First-principles data

AlB<sub>5</sub>N<sub>6</sub> (P3m1) (under an applied pressure of 9 GPa) was studied in GW (G0W0@PBE), where its calculated band gap equals 4.61 eV. Within HSE06+D3(BJ), ReNb<sub>2</sub>WSe<sub>8</sub> (rhenium niobium tungsten selenide) (Pmm2) (remark: doubtful: the cells may be in different spin or electronic states, so their differences needn't come from the stated change) is found to have an electronic DOS in a window of about ±0.4 eV centered on the Fermi energy of 0.195 states/eV per atom.